Q: What does PBEsol give for ZrSn3O8 (space group P2) (remark: doubtful)?
A: The directionally averaged hole effective mass (harmonic mean) is 2.522 m_e.